{"compound": "CsGeO₆Br", "space_group": "P312, #149", "method": "LDA", "heat of formation [eV per atom]": -0.96}
{"compound": "GaBiS", "space_group": "C2/m, #12", "system": "biaxially strained by +1% in the (100) plane, cell otherwise fixed", "method": "optB88-vdW", "theoretical energy band gap [eV]": 0.21}
{"compound": "NiSi", "space_group": "Pmmm", "method": "r2SCAN", "electronic density of states near the Fermi level (within about 0.4 eV) [states/eV per atom]": 0.359, "energy difference ΔE with respect to the Pmmn ordered configuration [meV atom⁻¹]": 160.8}
{"compound": "Ca₂ZnNSb", "space_group": "P2₁/m, #11", "system": "(100) in-plane biaxial strain of -1%", "method": "HSE06", "volume per atom [A^3/atom]": 21.8}
{"compound": "Ag₂Ni₃TaO₈", "space_group": "R3̄m, #166", "method": "r2SCAN", "maximum local spin moment [μ_B]": 1.320}
{"compound": "Sc2CrCo9", "space_group": "P4/mmm", "method": "PET-OMat-S (machine-learned potential)", "remark": "without LO-TO splitting", "maximum zone-center phonon frequency (no LO-TO splitting) [cm⁻¹]": 297}
{"compound": "MgAg2SiS2Se2", "space_group": "C2", "method": "PBEsol", "bulk modulus B_0 [GPa]": 61}
{"compound": "Pd₂CuSn", "space_group": "P4/mmm, #123", "system": "lattice fixed to that of Pd₂AgSn", "method": "HSE06", "theoretical energy band gap [eV]": 0.00}